PBEsol predicts that H2 Sc2 Se1 Te1 (space group No. 187) has a lowest optical phonon at the zone centre (negative if imaginary) of 127.8 cm⁻¹.

r2SCAN gives Ti2Mo2C3 (space group C2/m) (+1.5% biaxial strain in the (001) plane) a volume of 11.6 Å³/atom.

PBEsol predicts that Eu4PtPd (space group C2/m) has a longitudinal speed of sound in a polycrystal of 2.099 km/s, a transverse speed of sound in a polycrystal of 1.084 km/s and an elastic Debye temperature of 113.8 K.

HSE06 gives Cu1 Pt2 W1 (space group No. 123) a volume of 14.4 Å³/atom.

r2SCAN gives Pt3 Se8 (space group No. 148) a volume of 21.0 Å³/atom.

r2SCAN gives CsAgBr2 (space group P4/nmm) a theoretical smallest direct gap of 2.828 eV.

AM05 predicts that Ru1 Sc1 Zn1 Zr1 (space group No. 216) has a formation energy of -0.41 eV/atom.

WC predicts that Au1 Co1 Rh2 (space group No. 119) has a magnetic moment of 0.78 μB/atom.